DFT results

When I-42d MgGeAs2(100) on C2/m Al2O3(100) is calculated with r2SCAN+rVV10 with HSE06 band edges, the valence offset (film less substrate) is 3.48 eV and the conduction offset (film less substrate) is -1.64 eV.
When Pnma MoO3(100) on Fdd2 Sr3P4(010) is calculated with r2SCAN+rVV10 with HSE06 band edges, the valence offset (film less substrate) is -2.14 eV and the conduction offset (film less substrate) is -0.434 eV.
We ran r2SCAN+rVV10 with HSE06 band edges on Fm-3m BaSe(100) on P-4m2 AlGaAs2(112) [zincblende (110)] and found that its valence offset (film less substrate) is -0.946 eV and its conduction offset (film less substrate) is -0.0283 eV.
We ran r2SCAN+rVV10 with HSE06 band edges on a film of cubic PtAs2(100) on cubic Si(100) and found that its valence offset (film less substrate) is -0.215 eV.
We ran r2SCAN+rVV10 with HSE06 band edges on a film of cubic KBr(110) on tetragonal CuGaSe2(110) and found that its valence offset (film less substrate) is -2.81 eV and its conduction offset (film less substrate) is 1.34 eV.
When a film of cubic NaBr(100) on tetragonal BaHfN2(001) is calculated with r2SCAN+rVV10 with HSE06 band edges, the valence offset (film less substrate) is -2.41 eV and the conduction offset (film less substrate) is 0.785 eV.
We ran r2SCAN+rVV10 with HSE06 band edges on a film of cubic AgI(111)B on hexagonal MoSe2(0001) and found that its valence offset (film less substrate) is -0.144 eV and its conduction offset (film less substrate) is 0.731 eV.
We ran r2SCAN+rVV10 with HSE06 band edges on a film of tetragonal SrMoO4(101) on hexagonal ZnO(10-10), fit 2 and found that its valence offset (film less substrate) is -1.01 eV and its conduction offset (film less substrate) is 1.65 eV.
When a film of tetragonal AlInAs2(100) [zincblende (110)] on cubic IrAs3(110) is calculated with r2SCAN+rVV10 with HSE06 band edges, the valence offset (film less substrate) is -1.10 eV and the conduction offset (film less substrate) is -0.434 eV.
When C2/m As2Te3(201) on I-42d CuAlS2(110) is calculated with r2SCAN+rVV10 with HSE06 band edges, the valence offset (film less substrate) is 0.459 eV and the conduction offset (film less substrate) is -2.01 eV.
When a film of rhombohedral InSe(0001) on orthorhombic Na2PtO2(001) is calculated with r2SCAN+rVV10 with HSE06 band edges, the valence offset (film less substrate) is -0.736 eV and the conduction offset (film less substrate) is -2.80 eV.
When a film of tetragonal SrHCl(001) on cubic NaBr(100) is calculated with r2SCAN+rVV10 with HSE06 band edges, the valence offset (film less substrate) is 0.580 eV and the conduction offset (film less substrate) is 0.284 eV.
We ran r2SCAN+rVV10 with HSE06 band edges on a film of rhombohedral Bi2Se3(0001) on rhombohedral KYS2(0001) and found that its valence offset (film less substrate) is -1.12 eV and its conduction offset (film less substrate) is -4.15 eV.
We ran r2SCAN+rVV10 with HSE06 band edges on a film of tetragonal BiOI(001) on cubic BaSnO3(100), fit 3 and found that its valence offset (film less substrate) is -0.338 eV and its conduction offset (film less substrate) is -0.911 eV.
When a film of cubic CdS(111)A on rhombohedral Ga2O3(0001) is calculated with r2SCAN+rVV10 with HSE06 band edges, the valence offset (film less substrate) is 1.16 eV and the conduction offset (film less substrate) is -1.36 eV.
We ran r2SCAN+rVV10 with HSE06 band edges on a film of cubic HfO2(110) on tetragonal BaTiO3(110) and found that its valence offset (film less substrate) is -0.0292 eV and its conduction offset (film less substrate) is 2.12 eV.